[DFT (PBEsol)] In2Zr4N (I4_1/amd, No. 141): formation energy = -0.82 eV per atom